Computed values

orthorhombic RbScP2S6 (Fdd2)
functional: r2SCAN+rVV10
n-type DOS effective mass: 8.5 m_e
effective conduction band density of states (300 K): 6.3e+20 cm^-3
energy separation to the next conduction band: 0.00 eV
hole effective mass: 3.3 m_e
hole DOS effective mass: 7.2 m_e
valence band effective density of states Nv at room temperature: 4.8e+20 cm^-3

jeppeite (K2Ti6O13) (C2/m)
functional: r²SCAN
n-type DOS effective mass: 10 m_e
effective conduction band density of states (300 K): 7.9e+20 cm^-3
energy separation to the next conduction band: 0.01 eV
hole effective mass: 9.1 m_e
hole DOS effective mass: 13 m_e
valence band effective density of states Nv at room temperature: 1.1e+21 cm^-3

orthorhombic Na2PdS2 (Immm)
functional: r²SCAN
n-type DOS effective mass: 2.7 m_e
effective conduction band density of states (300 K): 1.1e+20 cm^-3
energy separation to the next conduction band: 3.38 eV
hole effective mass: 1.3 m_e
hole DOS effective mass: 1.3 m_e
valence band effective density of states Nv at room temperature: 3.6e+19 cm^-3

Cr2Ti2O7 (C2/m)
functional: r2SCAN+U
n-type DOS effective mass: 2.6 m_e
effective conduction band density of states (300 K): 1e+20 cm^-3
CB1–CB2 separation within the CBM spin channel: 0.35 eV
hole effective mass: 3.1 m_e
hole DOS effective mass: 3.9 m_e
valence band effective density of states Nv at room temperature: 1.9e+20 cm^-3

CsBrF2 (Pnma)
functional: r²SCAN
n-type DOS effective mass: 5.1 m_e
effective conduction band density of states (300 K): 2.9e+20 cm^-3
energy separation to the next conduction band: 0.00 eV
hole effective mass: 18 m_e
hole DOS effective mass: 13 m_e
valence band effective density of states Nv at room temperature: 1.2e+21 cm^-3

triclinic C10H9BrCuNS (P-1)
functional: r2SCAN+rVV10
n-type DOS effective mass: 6.7 m_e
effective conduction band density of states (300 K): 4.3e+20 cm^-3
energy separation to the next conduction band: 0.12 eV
hole DOS effective mass: 17 m_e
valence band effective density of states Nv at room temperature: 1.7e+21 cm^-3
valence-band separation Ev1 − Ev2: 0.59 eV

monoclinic Na3FeB4O9 (P2_1/m)
functional: r2SCAN+U
n-type DOS effective mass: 28 m_e
effective conduction band density of states (300 K): 3.7e+21 cm^-3
CB1–CB2 separation within the CBM spin channel: 0.00 eV
hole effective mass: 9.4 m_e
hole DOS effective mass: 11 m_e
valence band effective density of states Nv at room temperature: 8.7e+20 cm^-3

orthorhombic La2Fe2S5 (Cmc2_1)
functional: r²SCAN
n-type DOS effective mass: 5.9 m_e
effective conduction band density of states (300 K): 3.6e+20 cm^-3
CB1–CB2 separation within the CBM spin channel: 0.13 eV
hole effective mass: 1.7 m_e
hole DOS effective mass: 3.8 m_e
valence band effective density of states Nv at room temperature: 1.9e+20 cm^-3

trigonal Cs3Bi(PO4)2 (P-3m1)
functional: r²SCAN
n-type DOS effective mass: 0.65 m_e
effective conduction band density of states (300 K): 1.3e+19 cm^-3
energy separation to the next conduction band: 0.97 eV
hole effective mass: 3.1 m_e
hole DOS effective mass: 4.7 m_e
valence band effective density of states Nv at room temperature: 2.6e+20 cm^-3

monoclinic Sr2OBrCl (C2/m)
functional: r2SCAN+rVV10
n-type DOS effective mass: 1.0 m_e
effective conduction band density of states (300 K): 2.6e+19 cm^-3
energy separation to the next conduction band: 0.22 eV
hole effective mass: 9.8 m_e
hole DOS effective mass: 14 m_e
valence band effective density of states Nv at room temperature: 1.3e+21 cm^-3

triclinic Co(CH4N2S)2(SCN)2 (P-1)
functional: r2SCAN+rVV10
n-type DOS effective mass: 16 m_e
effective conduction band density of states (300 K): 1.7e+21 cm^-3
CB1–CB2 separation within the CBM spin channel: 0.73 eV
hole effective mass: 5.0 m_e
hole DOS effective mass: 6.2 m_e
valence band effective density of states Nv at room temperature: 3.9e+20 cm^-3

monoclinic C4H8Br2CuN2O4 (C2/c)
functional: r2SCAN+rVV10
n-type DOS effective mass: 10 m_e
effective conduction band density of states (300 K): 8e+20 cm^-3
CB1–CB2 separation within the CBM spin channel: 0.00 eV
hole effective mass: 11 m_e
hole DOS effective mass: 11 m_e
valence band effective density of states Nv at room temperature: 8.7e+20 cm^-3